Computed values

PBE0-D3(BJ)//ωB97X-D3(BJ) gives the process e⁻ + Mo(CO)₂(PF₃) → Mo(CO)₂⁻ + PF₃ (DEA, gas phase) (remark: not checked against measurements) a thermodynamic threshold (T = 0 K) of 1.22 eV.
ωB97M-V//ωB97X-D3(BJ) gives dissociative electron capture by Se(NH₂)₂ in the gas phase giving Se(NH₂) + NH₂⁻ (remark: not checked against measurements) a thermodynamic threshold (T = 0 K) of 1.62 eV.
B2GP-PLYP-D3(BJ)//ωB97X-D3(BJ) gives the gas-phase ion-pair formation e⁻ + SnCl3(NC4H8) → SnCl2(NC4H8)⁺ + Cl⁻ + e⁻ (ligand: pyrrolidino) (remark: not checked against measurements) a thermodynamic threshold (T = 0 K) of 7.52 eV.
PBE0-D3(BJ)//ωB97X-D3(BJ) predicts that the gas-phase dissociative electron attachment e⁻ + SiMe3(nPr) → SiMe2(nPr)⁻ + CH3 (remark: not checked against measurements) has a thermodynamic threshold (T = 0 K) of 3.00 eV.
B2GP-PLYP-D3(BJ)//ωB97X-D3(BJ) gives the F⁻ + CoCl⁺ ion-pair channel of gas-phase CoFCl under electron impact (remark: not checked against measurements) a thermodynamic threshold (T = 0 K) of 10.39 eV.
PBE0-D3(BJ)//ωB97X-D3(BJ) predicts that the dissociative attachment process e + WFCl → F + WCl⁻ in the gas phase (remark: not checked against measurements; a ground state's spin is unsure) has a thermodynamic threshold (T = 0 K) of 4.29 eV.
B2GP-PLYP-D3(BJ)//ωB97X-D3(BJ) predicts that the gas-phase dissociative ionization e⁻ + SiMe3 → SiMe2⁺ + CH3 + 2 e⁻ (remark: not checked against measurements) has a thermodynamic threshold (T = 0 K) of 10.32 eV.
PBE0-D3(BJ)//ωB97X-D3(BJ) predicts that e + CH₂ClBr → Br + CH₂Cl+ + 2e (dissociative ionization, gas phase) has a thermodynamic threshold (T = 0 K) of 11.53 eV.